{"compound": "gas-phase ion-pair formation e⁻ + InMe3(NCMe) → InMe3⁻ + MeCN⁺ + e⁻", "system": "NCMe: acetonitrile", "method": "r2SCAN-D4//ωB97X-D3(BJ)", "remark": "not checked against measurements", "thermochemical threshold energy at 0 K [eV]": 11.80}
{"compound": "the gas-phase dissociative electron attachment e⁻ + iPrOH → CH3CHOH + CH3⁻", "system": "parent molecule: isopropanol", "method": "r2SCAN-D4//ωB97X-D3(BJ)", "remark": "not checked against measurements", "thermochemical threshold energy at 0 K [eV]": 3.40}
{"compound": "the gas-phase dissociative ionization e⁻ + MgFCl → MgF + Cl⁺ + 2 e⁻", "method": "r2SCAN-D4//ωB97X-D3(BJ)", "remark": "not checked against measurements", "thermochemical threshold energy at 0 K [eV]": 17.70}
{"compound": "the gas-phase dissociative ionization e⁻ + RhO(OH)2 → Rh(OH)2 + O⁺ + 2 e⁻", "method": "r2SCAN-D4//ωB97X-D3(BJ)", "remark": "not checked against measurements", "thermochemical threshold energy at 0 K [eV]": 18.24}
{"compound": "gas-phase dissociative electron attachment e⁻ + Ru(cod) → Ru⁻ + cod", "system": "cod: 1,5-cyclooctadiene", "method": "PBE0-D3(BJ)//ωB97X-D3(BJ)", "remark": "not checked against measurements; an atom's spin-orbit lowering may be too small", "thermochemical threshold energy at 0 K [eV]": 2.23}
{"compound": "dissociative electron attachment to gas-phase TaCl2 yielding Cl⁻ and TaCl", "method": "r2SCAN-D4//ωB97X-D3(BJ)", "remark": "not checked against measurements; includes a large, rough spin-orbit shift; a ground state's spin is unsure", "thermochemical threshold energy at 0 K [eV]": 1.88}
{"compound": "the gas-phase dissociative electron attachment e⁻ + MoCp2Br → MoCpBr + Cp⁻", "method": "ωB97M-V//ωB97X-D3(BJ)", "remark": "not checked against measurements", "thermochemical threshold energy at 0 K [eV]": 1.91}
{"compound": "P(SH)⁻ formation through loss of neutral SH in DEA to gaseous P(SH)2", "method": "CCSD(T)//ωB97X-D3(BJ)", "remark": "not checked against measurements", "thermochemical threshold energy at 0 K [eV]": 1.37}